stannite-type Cu2CdSnTe4, point defect Ga_Cd, 1 in 4 | r²SCAN (remark: doubtful) | substitutional energy: 0.61 eV
BaMgPt2Zn [I-4m2, No. 119], point defect Ir_Pt, 1 in 10 | GAM (remark: doubtful: it includes the strain energy of another functional's geometry) | substitutional energy: 1.36 eV
β-Mn-type Mo3Al2C, point defect Zn_Al, 1 in 16 | r2SCAN+rVV10 (remark: doubtful: the cells may differ in a second way, such as a distortion that only some of them made, so their differences needn't come from the stated change) | substitutional energy: 0.08 eV
Ta3Ir [Pm-3n, No. 223], point defect Mn_Ta, 1 in 24 | mBEEF (remark: doubtful: it includes the strain energy of another functional's geometry) | substitutional energy: 0.84 eV
Mg2Co2Ge [C2/m, No. 12], point defect As_Ge, 1 in 6 | PBEsol | substitutional energy: -0.02 eV
MgNi3 [C2/m, No. 12], point defect In_Mg (20-fold site), 1 in 9 | PBEsol | substitutional energy: 0.36 eV
Hf3ZrC4 [P4/mmm], Ta substituting for Hf (site 1 of 2), 1 in 12 | r²SCAN | substitutional energy: 0.39 eV
scheelite-type LuVO4, point defect Y_Lu, 1 in 4 | PBEsol | substitutional energy: -0.29 eV
Te4O9 [R-3], Au substituting for Te (6-fold site), 1 in 8 | rev-vdW-DF2 | substitutional energy: 5.53 eV
NbNi2Sn [Fm-3m, No. 225], point defect Ga_Sn, 1 in 8 | PET-MAD-S 1.6 (machine-learned potential) | substitutional energy: -0.79 eV
Pd2Au7CuSn6 [Pm, No. 6], point defect Ag_Au (site 6 of 7), 1 in 14 | optPBE-vdW (remark: doubtful: it includes the strain energy of another functional's geometry) | substitutional energy: 0.09 eV
coesite (SiO2) [C2/c], Se substituting for Si (site 2 of 2), 1 in 8 | LDA (remark: doubtful: it includes the strain energy of another functional's geometry) | substitutional energy: 9.51 eV
Sc2Ni4GaGe3 [P-4m2], Zn substituting for Ga, 1 in 4 | r²SCAN | substitutional energy: 0.45 eV
wolframite-type MgWO4 [P2/c, No. 13], point defect As_O (next to 1 W), 1 in 16 | r2SCAN+D3(BJ) | substitutional energy: 7.88 eV
La4P3Sb [Pmmm], Ge substituting for P (site 2 of 2), 1 in 12 | SevenNet-0+D3(BJ) (machine-learned potential) | substitutional energy: 1.66 eV
BiNbO4 [P-1, No. 2], point defect Ta_Nb (site 2 of 2), 1 in 4 | r2SCAN+D3(BJ)-ATM | substitutional energy: -0.70 eV
GdLa3O [Cmmm], Sc substituting for Gd, 1 in 6 | HSE06 (remark: doubtful: it includes the strain energy of another functional's geometry) | substitutional energy: -0.09 eV
VW4CN4 [P3m1, No. 156], point defect F_N (site 4 of 4), 1 in 16 | r²SCAN | substitutional energy: 1.27 eV
Ru2PtNiAl4 [P4/mmm], Cu substituting for Ni, 1 in 4 | PBEsol (remark: doubtful) | substitutional energy: 0.69 eV
ScCu4In3O8 [P2/m, No. 10], point defect P_O (site 2 of 4), 1 in 16 | vdW-DF-cx (remark: doubtful: it includes the strain energy of another functional's geometry) | substitutional energy: 4.74 eV
BaCaMnTe3 [Cmcm, No. 63], point defect Sb_Te (6-fold site), 1 in 18 | PBEsol (remark: not the ground state) | substitutional energy: 1.41 eV
MnAl6 [Cmcm, No. 63], point defect Ga_Mn, 1 in 4 | BEEF-vdW (remark: doubtful: it includes the strain energy of another functional's geometry) | substitutional energy: 2.62 eV
alpha-Sr2VO4 [I4/mmm, No. 139], point defect Ca_Sr, 1 in 10 | r2SCAN+D3(BJ) (remark: doubtful: it includes the strain energy of another functional's geometry) | substitutional energy: 0.05 eV
wurtzite GaP [P63mc, No. 186], point defect Li_Ga, 1 in 18 | r²SCAN (remark: doubtful) | substitutional energy: 1.96 eV
SrY2Ag2Al7 [R-3m, No. 166], point defect Ga_Al (7-fold site), 1 in 28 | SevenNet-0 (machine-learned potential) | substitutional energy: -0.08 eV
Be3HgZn2Te6 [P3m1], P substituting for Te (next to 3 Be and 1 Zn), 1 in 18 | PET-OMAD-S (machine-learned potential) | substitutional energy: 0.97 eV
Y2Ni4AlSi3 [C222, No. 21], point defect Bi_Si (4-fold site), 1 in 9 | r²SCAN | substitutional energy: 1.88 eV
Tl5Te3 [I4/mcm, No. 140], point defect P_Te (10-fold site), 1 in 12 | LDA | substitutional energy: 1.74 eV
Zr3Sn [Pm-3m, No. 221], point defect In_Sn, 1 in 8 | HSE06 | substitutional energy: 0.52 eV
ScPt2Sn [P63/mmc, No. 194], point defect Ga_Sn, 1 in 8 | HSE06 | substitutional energy: -0.16 eV
La2CuZn4Ga3 [C222, No. 21], point defect Ag_Zn (site 3 of 3), 1 in 12 | r2SCAN+D3(BJ)-ATM | substitutional energy: 0.37 eV
TiSiC2 [Pmc21, No. 26], point defect Sc_Ti, 1 in 8 | r²SCAN | substitutional energy: 0.96 eV